Compound	Space group	Case	Functional	Remark	Result	experimental value
Au3 La1	P63/mmc	(10-10) facet	r²SCAN	-	work function Φ 4.29 eV	-
Bi6 Ca1 O20 P4	P-1	-	HSE	-	calculated minimum direct band gap 4.96 eV; calculated fundamental gap including spin–orbit effects 4.40 eV; density 6.80 g/cm³; E_hull (compound itself excluded from the hull) -20 meV/atom	-
Al1 Sb3 Sr3	Cmce	-	r2SCAN+rVV10	-	hydrogenic donor ionization energy E_D 28.8 meV; donor Bohr radius 16.0 Å; static dielectric constant for point-charge screening 15.7	-
Ag18 Co1 N6 O18 Se5	P3	-	r²SCAN	-	largest atomic magnetic moment 0.39 Bohr magnetons; saturation magnetization 0.02 T; energy of the lowest non-ferromagnetic order relative to the ferromagnetic state 48 meV per magnetic atom	-
Ag1 Co2 La6	Immm	(011) facet, spin polarisation off	r²SCAN	perhaps lowered by a distortion	surface energy γ 0.77 J m⁻²	-
Cs3P2I9	P-3m1	(02-21) surface	r2SCAN+rVV10	-	surface energy γ 0.23 J m⁻²	-
La4 Sc1 Te5	R-3m	-	r²SCAN	-	bulk modulus K 59 GPa	-
Ag2 Pt1	P-3m1	(10-10) facet	r²SCAN	-	surface energy γ 1.27 J m⁻²	-
cubic perovskite CaSnO3	-	spin polarisation off	r²SCAN	-	density 5.30 g/cm³; cohesion energy 5.07 eV/atom	CaSnO3 (perovskite type, Pnma): density = 5.572 g/cm³ (X-ray cell volume)
Cd4TeSe3	P-43m	interstitial C	r2SCAN+rVV10	-	interstitial carbon binding energy -4.98 eV; V(host + one C atom) − V(host) 15.5 Å³; ΔM_tot of the cell on adding one C atom 2 Bohr magnetons	-
chalcopyrite CdGeAs2	I-42d	-	r²SCAN	-	bulk modulus K 61 GPa	bulk modulus = 69.7 GPa
H2 Mg3 O4	P-3m1	-	r2SCAN+rVV10	-	total magnetic moment per atom 0.00 μ_B/atom	-